Crystal & Space group & Functional & Remark & ΔH$_{mix}$ relative to Sb$_{2}$Te$_{3}$ (P-3m1) and In$_{2}$Te$_{3}$ (P-3m1) [meV per atom] \\
\hline
In$_{5}$SbTe$_{9}$ & P31m & mBEEF & doubtful: it includes the strain energy of another functional's geometry & -22.73 \\